DFT results

formula; system; theory; remark; result
the reaction CN* → C* + N* on Si-terminated NbSi2(10-12); -; harmonic transition-state theory on rev-vdW-DF2; "this method missed its lab check on barriers; the surface itself rearranges; a much lower path may exist"; "base-10 logarithm of the forward reaction rate constant in s⁻¹ at 200 °C -2.0; base-10 logarithm of the forward reaction rate constant in s⁻¹ at 300 °C 0.6; base-10 logarithm of the forward reaction rate constant in s⁻¹ at 400 °C 2.5; log10 of the reverse rate constant in s⁻¹ at 300 °C, per site at unit coverages -3.6"
amorphous In-Zn oxide (In:Zn = 1:1); "In atom (bonded to 6 O; to 5 O without the defect; 2.67 Å from the defect) at interstitial H (charge -1; as a hydroxyl; nearest metals In at 2.6 Å, In at 2.6 Å, Zn at 2.7 Å, In at 2.7 Å and In at 2.9 Å)"; r²SCAN; "not checked against measurements; a learned potential made the glass; it may ionize in a larger cell; metals trap two of the electrons, and in HSE06 such forms are almost never as stable as charge +1; without the cell's charged background, about 0.2 eV higher per unit of positive charge; with the core hole its sign may differ"; "initial-state In 1s core-level shift (CLS) from the mean In binding energy in the defect-free film 0.40 eV; defect-induced initial-state shift in the In 1s binding energy of the same atom 0.03 eV"
Si(100)-(2×1), with one H on each dimer atom; reaction Si-H* + SiMe3Cl → Si-Cl* + SiHMe3 (ligand's swap with surface hydrogen), 1.18 nm² cell; HSE06-D3(BJ)//r2SCAN+rVV10; not checked against measurements; "adsorption energy prior to reaction, negative for binding -0.43 eV; overall reaction energy, from separated reactants to separated products 0.17 eV; energy change from separated reactants to products still adsorbed on the surface -0.20 eV; product desorption energy 0.37 eV"
rutile TiO2 with 1 Ga for Ti and 1 interstitial H in 16 formula units; lowest arrangement found, stress-free, space group P1, the ideal rutile cell's axes a ≤ b, single domain at 0 K and fixed strain; GGA-PBEsol; "the same calculation in r2SCAN+rVV10 missed its lab check; the rutile cell can't hold a distortion that may lower it; a very soft mode makes the permittivity uncertain along one axis; functionals disagree over twofold along one direction; the cell is polar, so this may be a frozen ferroelectric's response; undoped rutile TiO2 comes out much too soft"; "mean static relative permittivity 359; static κ along the a axis 168; εb(0) 219; zero-frequency relative permittivity for E ∥ c 690"
activated complex in the gas-phase reaction between NH3 and Si(OCH3)(OSiH3)3 yielding Si(OH)(OSiH3)3 and CH3NH2; "singlet path; second reactant: a molecular model of a methoxy group; surface modeled: silica"; ωB97X-D3(BJ); -; "interatomic distance R(H-N) of the cleaving bond 1.01 Å; Mayer bond index of the breaking H···N bond 0.98; interatomic distance R(C-O) of the cleaving bond 2.04 Å; Mayer bond index of the breaking C···O bond 0.37; H-O distance (forming bond) 2.18 Å; Mayer bond order of the forming H-O bond 0.00"
pseudomorphically strained Fe thin film on face-centered cubic Co(110); film thickness of 3 monolayers; r2SCAN+rVV10; -; "work function 3.91 eV; shortest interfacial bond length to substrate Co 2.42 Å; q_Bader per atom (first layer) 0.13 e; surface-layer spin moment per atom, magnitude, from Hirshfeld analysis 3.19 μB; d-band center of the top layer relative to the Fermi level -1.44 eV"
the aqueous reaction HCl + GeH(OH)(GeH3)2 → H2O + GeHCl(GeH3)2; undissociated molecules at 1 mol/L in pure water, no explicit solvent; ωB97M-V/SMD//B3LYP-D4; checked against only a few measurements; "reaction free energy at 25 °C -57.4 kJ/mol; electronic reaction energy ΔE -72.5 kJ/mol"
a free-standing (001) film of 10 cation layers cut from rutile (P42/mnm) TiO2; 2×2 cell, with 2 NH3 taken up on each face per 84 Å² cell; r2SCAN on r2SCAN+rVV10 geometries; not checked against measurements; "γ_surf (mean of both faces, relative to the crystal and free NH3 at 0 K) 1.0 J/m²; total-energy change on adsorption per NH3 added to the pristine slab (negative if stabilizing) -1.185 eV"
the gas-phase reaction RhCl3 + SiH4 → RhHCl2 + SiH3Cl; -; ωB97M-V//PBE0-D3(BJ); "not checked against measurements; a ground state's spin is unsure; the reactants first form a complex; the products need a change of spin; a lower saddle may have been missed; oxidative addition wasn't searched"; "HTS − ΣH(separated reactants) at 298 K, one step -50.6 kJ/mol; one-step free-energy barrier at T = 298 K and p = 1 bar, measured from the isolated reactants -4 kJ/mol; one-step free-energy barrier at T = 500 K and p = 1 bar, measured from the isolated reactants 27 kJ/mol; one-step free-energy barrier at T = 700 K and p = 1 bar, measured from the isolated reactants 57 kJ/mol"
gaseous Ta(SiMe3)F4; name: tetrafluoro(trimethylsilyl)tantalum; B2GP-PLYP-D3(BJ)//ωB97X-D3(BJ); not checked against measurements; "IE_v 9.53 eV; adiabatic IP (cation undergoes rearrangement) 7.65 eV; VEA 0.44 eV; AEA 1.15 eV; negative-ion vertical detachment energy 1.93 eV"
zinc-blende aluminum phosphide; substitutional molybdenum impurity at the aluminum site (Mo(Al)), defect density 1e20 cm-3, +1 charge state, 2 unpaired spins, electron-phonon scattering not included; HSE06 (partly with r2SCAN force constants) + T-matrix and Boltzmann transport; "the same calculation in r2SCAN missed its lab check on dopants that give free carriers; the defect's scattering is probably a little low; leaves out scattering by the defect's spin or reorientation"; "κph at 300 K for a 20 nm phonon-boundary scattering length 10.6 W/m·K; κph at 300 K for a 100 nm phonon-boundary scattering length 20.6 W/m·K; κph at 300 K for a 1000 nm phonon-boundary scattering length 32.9 W/m·K"
SiCl4 adsorbed on α-cristobalite SiO2(101) with 2.4 OSiMe3 and 2.4 OH per nm²; coverage 0.61 per nm², intact; HSE06-D3//r2SCAN+rVV10; "not checked against measurements; distant slab atoms move, so it may depend on the cell's size; one of several forms of this termination"; energy of adsorption, negative when adsorption is favorable -0.46 eV